{"compound": "BaPtIn₂", "space_group": "Cmcm, No. 63", "method": "the bands' velocities (r2SCAN, with PBEsol's spin-orbit correction)", "plasma energy ħω_p (r2SCAN) [eV]": 3.57}
{"compound": "NiAs-type TiAs", "space_group": "P63/mmc", "method": "r2SCAN meta-GGA", "bulk modulus B [GPa]": 125}
{"compound": "Cu2CdGeSe3S", "space_group": "Cm", "method": "HSE06 hybrid DFT", "heat of formation [eV atom⁻¹]": -0.48}
{"compound": "Ag2WSe4", "space_group": "I-42m", "method": "r2SCAN+rVV10", "heat of formation [eV atom⁻¹]": -0.23}
{"compound": "Ba₃FeTa₂O₉", "space_group": "P3̄m1, No. 164", "method": "r2SCAN meta-GGA", "shear modulus [GPa]": 66, "Young's modulus (Y) [GPa]": 172}
{"compound": "ordered Mg₀.₇₅Zn₀.₂₅O", "space_group": "Cm, No. 8", "method": "r2SCAN meta-GGA", "heat of formation [eV atom⁻¹]": -2.56}
{"compound": "SrPb₃", "space_group": "Pm3̄m, No. 221", "method": "r2SCAN meta-GGA", "D_calc [g/cm^3]": 9.40, "E_compound − E_competing phases [meV per atom]": 8, "crystal binding energy relative to isolated atoms [eV atom⁻¹]": 3.01, "density of states at the Fermi energy [per eV per atom]": 0.25}
{"compound": "TiNb₅C₅", "space_group": "C2/m, No. 12", "method": "r2SCAN meta-GGA", "mean interband contribution to Im ε between 800 and 2500 nm": 34.1, "spectrally averaged (700–1350 nm) volume-normalised absorption of a small nanosphere in water [μm² per μm³]": 5.1, "spectrally averaged (400–700 nm) volume-normalised absorption of a small nanosphere in water [μm² per μm³]": 13.0}
{"compound": "Mg₂NbN₃", "space_group": "Cmc2₁, No. 36", "method": "r2SCAN meta-GGA", "D_calc [g/cm^3]": 3.86, "E_compound − E_competing phases [meV per atom]": 44, "crystal binding energy relative to isolated atoms [eV atom⁻¹]": 5.23}
{"compound": "EuGd₃S₄", "space_group": "R3̄m, No. 166", "method": "r2SCAN meta-GGA", "magnetic moment per atom [μ_B/atom]": 0.00}
{"compound": "Cu₂CdSiSe₂S₂", "space_group": "Pmn2₁, No. 31", "method": "HSE06 hybrid DFT", "volume [Å³/atom]": 21.1}
{"compound": "MgHgTe2", "space_group": "I-42d", "system": "temperature: 300, mass of: Mg, mass: 200.6", "method": "Boltzmann equation in r2SCAN+rVV10, with Mg's mass set to 200.6", "orientation-averaged phonon thermal conductivity at 300 K from the Boltzmann transport equation using r²SCAN and a modified mass for one element [W m⁻¹ K⁻¹]": 0.93, "largest eigenvalue of κ_lat (r2SCAN, phonon BTE, T = 300 K, one element's mass altered) [W m⁻¹ K⁻¹]": 0.97, "minimum over directions of the lattice thermal conductivity κl at 300 K from r2SCAN Boltzmann transport with mass substitution on one element [W m⁻¹ K⁻¹]": 0.92, "r2SCAN-BTE phonon thermal conductivity anisotropy factor (highest/lowest direction) at 300 K after changing the atomic mass of one element": 1.06, "κ_lat (avg., isotopically pure, 300 K, r2SCAN-BTE, mass of one element modified) [W m⁻¹ K⁻¹]": 0.94, "average frequency-normalised phonon broadening at 300 K from Boltzmann transport in r2SCAN with a modified mass for one element [%]": 3.51}
{"compound": "ScNiAl2", "space_group": "Cmcm", "method": "r2SCAN meta-GGA", "heat of formation [eV atom⁻¹]": -0.69}
{"compound": "CsNbS₅", "space_group": "P2₁/c, No. 14", "system": "(101̄) slab", "method": "r2SCAN meta-GGA", "remark": "perhaps lowered by a distortion", "surface energy per unit area [J m⁻²]": 0.14}
{"compound": "Ta₈Ru", "space_group": "I4/mmm, No. 139", "method": "r2SCAN+rVV10", "volume [Å³/atom]": 17.3}
{"compound": "Zn₂SiO₄-III", "method": "Slack's formula on r2SCAN's elastic constants", "lattice thermal conductivity estimated with the Slack equation at 300 K [W m⁻¹ K⁻¹]": 1.99}
{"compound": "SrSc₂O₄", "space_group": "Cmcm, No. 63", "method": "PBE0", "heat of formation [eV atom⁻¹]": -3.47}
{"compound": "Ag2GeTeS2", "space_group": "Cc", "method": "Meep, on r2SCAN+rVV10 with the gap of HSE06", "efficiency of one zone of a flat lens at a wavelength of 532 nm [%]": 12.3}
{"compound": "Y₃Co₂B₂N₃", "space_group": "I4/mmm, No. 139", "method": "r2SCAN meta-GGA", "shear modulus [GPa]": 122, "Young's modulus (Y) [GPa]": 303}
{"compound": "Ti₃C₂N", "space_group": "P3̄m1, No. 164", "method": "r2SCAN meta-GGA", "bulk modulus B [GPa]": 274}
{"compound": "MnCo₃Si₄", "space_group": "R3, No. 146", "method": "r2SCAN meta-GGA", "volume [Å³/atom]": 10.8}
{"compound": "CuCd₂AlTe₄", "space_group": "I4̄, No. 82", "method": "r2SCAN+rVV10", "shear modulus [GPa]": 19, "Young's modulus (Y) [GPa]": 51}
{"compound": "1T-TiS₂", "method": "HSE06 hybrid DFT", "computed electronic band gap [eV]": 0.62, "expt.": "band gap = 0.17 eV (1T)"}
{"compound": "AlGeO₃", "space_group": "C2/m, No. 12", "system": "carriers: electrons", "method": "full matrix elements in PBEsol, on HSE06's bands", "mobility of electrons from a full-matrix-element calculation [cm²/(V s)]": 39}